First-principles data

Compound; Symmetry; Case; Method; Electronic density of states near the Fermi level (within about 0.4 eV) [states/eV per atom]
Nb5C2N3; P-6m2; Cl substituting for C, 1 in 8; r2SCAN meta-GGA; 0.328
hexagonal WTaS4; P-6m2, #187; niobium substitutional on tungsten (Nb_W), site fraction 1/4; optB88-vdW; 0.447